Simulation summary

Formula	Symmetry	Case	Functional	Density [g/cm³]	Volume change from the perfect crystal with as many sites (uncertain by 0.5 points or more) [%]
cubic aluminium	Fm3̄m, cubic	randomly distributed Sn_Al substitutional defects, concentration of 12.0 per 100 host sites	PBEsol	3.58	8.7